First-principles data

r2SCAN with spin–orbit coupling predicts that CaAg2V4O12 (space group P4/nbm) (remark: The holes are so heavy that they may hop rather than move in bands, which the calculation assumes) has an intrinsic electron or hole concentration at 900 K of 8.2e+15 cm⁻³.